Simulation summary

When Si_i beneath the ferromagnetic Ni(100) surface (areal silicon concentration 1.8 nm⁻², lowest-energy configuration with the atom 2.15–4.3 Å below the surface) is calculated with rev-vdW-DF2 (remark: metastable, as a structure with a displaced host atom lies over 1 eV lower), the vibrational frequency of Si in the fixed host (lowest of three modes) is 401 cm⁻¹, the vibrational frequency of Si in the fixed host (middle of three modes) is 406 cm⁻¹ and the vibrational frequency of Si in the fixed host (highest of three modes) is 464 cm⁻¹.